- OH-terminated anatase TiO2(001) (4.7 terminal OH nm⁻²), Cl atom (bonded to Si) of intact adsorbed Si(nPr)Cl3, coverage 0.78 per nm²: HSE06 ΔSCF on r²SCAN+rVV10 geometries (remark: not checked against measurements; the real surface's full reconstruction is left out) Cl 2p3/2 CLS vs. Cl bonded to Si in gas-phase Si(nPr)Cl3 -1.26 eV
- hydroxylated α-Al2O3(0001) slab carrying 15.3 bridging OH groups per square nanometer of surface, Cl atom (bonded to Sn; accepting 2 H bonds from O; one of 2 alike) of intact adsorbed SnCl2, coverage 0.73 per nm²: PBEsol ΔSCF on r²SCAN+rVV10 geometries (remark: not checked against measurements) Cl 2p3/2 core-level shift (CLS) from the line of Cl bound to Sn in gas-phase SnCl2 -2.95 eV
- clean AlN(10-10) surface, Cl atom (in Cl3Ti; bonded to Ti, and to Al of the surface; Cl-Ti 2.55 Å, Cl-surface Al 2.26 Å) of the adsorbed product of the step TiCl4 → TiCl3* + Cl*, coverage 1.08 per nm²: r²SCAN ΔSCF on r²SCAN+rVV10 geometries (remark: not checked against measurements; the product may have lower forms) Cl 2p3/2 core-level shift (CLS) from the line of Cl bound to Ti in gas-phase TiCl4 -1.89 eV, Cl 2p3/2 CLS in the initial-state approximation, relative to Cl bonded to Ti in isolated TiCl4 molecules -0.84 eV, final-state contribution to the Cl 2p3/2 core-level shift relative to Cl bonded to Ti in gas-phase TiCl4 -1.05 eV
- OH-terminated m-HfO2(001) (7.6 bridging OH nm⁻²), Cl atom (bonded to Hf of the surface; accepting an H bond from O) of reacted HCl (split into Cl (on Hf) and H (on O)), coverage 0.95 per nm²: r²SCAN ΔSCF on r²SCAN+rVV10 geometries (remark: not checked against measurements; other products may be lower) Cl 2p3/2 core-level shift (CLS) from the line of Cl bound to H in gas-phase HCl -4.27 eV, Cl 2p3/2 CLS in the initial-state approximation, relative to Cl bonded to H in isolated HCl molecules -1.74 eV, final-state contribution to the Cl 2p3/2 core-level shift relative to Cl bonded to H in gas-phase HCl -2.53 eV
- OH-terminated m-ZrO2(-111) (4.5 bridging OH nm⁻²), Cl atom (bonded to Si, and to Zr of the surface; accepting an H bond from O) of intact adsorbed Si2Cl6, coverage 0.75 per nm²: r²SCAN ΔSCF on r²SCAN+rVV10 geometries (remark: not checked against measurements; partly dissociated, with a bond stretched by over 18%; a bond of the surface opens) Cl 2p3/2 core-level shift (CLS) from the line of Cl bound to Si in gas-phase Si2Cl6 -2.91 eV, Cl 2p3/2 CLS in the initial-state approximation, relative to Cl bonded to Si in isolated Si2Cl6 molecules -1.52 eV, final-state contribution to the Cl 2p3/2 core-level shift relative to Cl bonded to Si in gas-phase Si2Cl6 -1.39 eV
- α-cristobalite SiO2(101) with 4.9 Q³ silanols/nm², Cl atom (in ClHO2V; bonded to V) of the adsorbed product of the step O-VOCl2* + H2O → O-VOCl(OH)* + HCl (earlier: VOCl3 binds at O-H and loses Cl as HCl), coverage 0.61 per nm²: HSE06 ΔSCF on r²SCAN+rVV10 geometries (remark: not checked against measurements; the product may have lower forms) Cl 2p3/2 core-level shift (CLS) from the line of Cl bound to V in gas-phase VOCl3 -1.08 eV
- bare Mo(110) surface, Cl atom (in Cl2W; bonded to W, and to 3 Mo of the surface) of reacted WCl6 (split into Cl2W (on Mo) and 4 × Cl (on Mo)), coverage 0.89 per nm²: RPBE ΔSCF on r²SCAN+rVV10 geometries (remark: not checked against measurements; other products may be lower) Cl 2p3/2 BE shift (after adding the work function of the surface without adsorbates, reference: Cl attached to W in WCl6 vapor) -1.30 eV
- TiSi2(001) (Strukturbericht C54, clean surface), Cl atom (bonded to Ti of the surface; one of 3 alike) of reacted InCl3 (split into In (on Si) and 3 × Cl (on Ti)), coverage 0.64 per nm²: RPBE ΔSCF on r²SCAN+rVV10 geometries (remark: not checked against measurements; the thin slab distorts; the surface is metastable, as it has a lower form; other products may be lower) Cl 2p3/2 BE shift (after adding the work function of the surface without adsorbates, reference: Cl attached to In in InCl3 vapor) -3.82 eV
- bare Cu(110) surface, Cl atom (in Cl4Mo; bonded to Mo, and to Cu of the surface; one of 2 alike) of the adsorbed product of the step MoCl5 → MoCl4* + Cl*, coverage 0.93 per nm²: r²SCAN ΔSCF on r²SCAN+rVV10 geometries (remark: not checked against measurements; the product may have lower forms) Cl 2p3/2 BE shift (after adding the work function of the surface without adsorbates, reference: Cl attached to H in HCl vapor) -4.40 eV, Cl 2p3/2 BE shift, initial-state part (adsorbate-free surface WF added, reference: Cl bonded to H in gas-phase HCl) -0.37 eV, Cl 2p3/2 BE shift due to final-state effects, referenced to Cl bound to H in HCl vapor (WF of the adsorbate-free surface added to the BE) -4.03 eV
- clean diamond C(100)(2×1), symmetric-dimer reconstruction, Cl atom (bonded to Hf, and to C of the surface) of intact adsorbed HfCl4, coverage 0.99 per nm²: PBEsol ΔSCF on r²SCAN+rVV10 geometries (remark: not checked against measurements; a lower magnetic state wasn't used) Cl 2p3/2 core-level shift (CLS) from the line of Cl bound to Hf in gas-phase HfCl4 -0.36 eV